Q: What does r2SCAN+rVV10 give for CrSiTe3 in R-3?
A: The volume is 27.9 Å³/atom.